First-principles data

DFT-PBEsol run on LaYIn2O6 (P4/mmm) finished: calculated lowest direct band-gap energy E_dir = 2.060 eV
DFT-r2SCAN run on AuCuO (P21/m), under biaxial strain of -0.5% in the (100) plane finished: strain energy Es = 0.066 meV/atom, mean in-plane stress (negative in compression) = -0.152 GPa
BEEF-vdW run on Cd5ZnS2Te4 (Cm) finished: average electron effective mass = 0.08 m0
DFT-r2SCAN run on HfIrFeB2 (I-4m2) finished: average volume per atom = 11.2 Å3/atom